Calculated properties

When tetragonal CuBiTeO6 in P4_2nm is calculated with r2SCAN+U, the quadrupole coupling size (Cu) is 145 MHz, the highest NQR line (Cu) is 72.6 MHz, the field gradient Vzz (Te) is 4.53 ×10²¹ V/m² and the field gradient's asymmetry (Te) is 0.87. We ran r²SCAN on hexagonal FeHf3Sc3As2 in P-62m and found that its quadrupole coupling size (As) is 2.00 MHz and its highest NQR line (As) is 1.00 MHz. We ran r2SCAN+rVV10 on monoclinic ScCuTe2 in C2/m and found that its quadrupole coupling size (Sc) is 1.72 MHz and its highest NQR line (Sc) is 0.349 MHz. When trigonal Mo2TmCsO8 in P-3m1 is calculated with r²SCAN, the quadrupole coupling size (Mo) is 1.02 MHz and the highest NQR line (Mo) is 0.307 MHz. We ran r²SCAN on Hf3PtCu2Zn3 in P-62m and found that its quadrupole coupling size (Cu) is 17.1 MHz, its highest NQR line (Cu) is 8.56 MHz, its field gradient Vzz (Zn) is -1.20 ×10²¹ V/m², its field gradient's asymmetry (Zn) is 0.94, its quadrupole coupling size (Zn) is 3.53 MHz and its highest NQR line (Zn) is 0.944 MHz. We ran r2SCAN+rVV10 on trigonal Nb3SBr3Cl4 in P3m1 and found that its quadrupole coupling size (S) is 3.00 MHz, its highest NQR line (S) is 1.50 MHz, its field gradient Vzz (Br) is -12.4 ×10²¹ V/m², its field gradient's asymmetry (Br) is 0.58, its quadrupole coupling size (Br) is 92.7 MHz and its highest NQR line (Br) is 48.9 MHz. We ran r²SCAN on monoclinic NaMoO6I in P2_1 and found that its quadrupole coupling size (Mo) is 3.48 MHz, its highest NQR line (Mo) is 0.952 MHz, its field gradient Vzz (I) is -54.2 ×10²¹ V/m², its field gradient's asymmetry (I) is 0.21, its quadrupole coupling size (I) is 902 MHz and its highest NQR line (I) is 268 MHz. When tetragonal Ga4InPt3La2 in P-4m2 is calculated with r²SCAN, the quadrupole coupling size (In) is 162 MHz and the highest NQR line (In) is 27.1 MHz. When tetragonal GaRu3Ge2 in P4/mmm is calculated with r²SCAN, the quadrupole coupling size (Ge) is 1.30 MHz and the highest NQR line (Ge) is 0.217 MHz. We ran r²SCAN on orthorhombic InNi2Sc in Pmma and found that its quadrupole coupling size (In) is 112 MHz and its highest NQR line (In) is 18.3 MHz. We ran r²SCAN on tetragonal GaRuEu in P4/nmm and found that its quadrupole coupling size (Ru) is 96.6 MHz, its highest NQR line (Ru) is 29.0 MHz, its field gradient Vzz (Ga) is 6.36 ×10²¹ V/m², its field gradient's asymmetry (Ga) is 0.00, its quadrupole coupling size (Ga) is 26.3 MHz and its highest NQR line (Ga) is 13.1 MHz. When orthorhombic NaLaC2O6 in Pmc2_1 is calculated with r²SCAN, the quadrupole coupling size (La) is 6.35 MHz and the highest NQR line (La) is 1.36 MHz.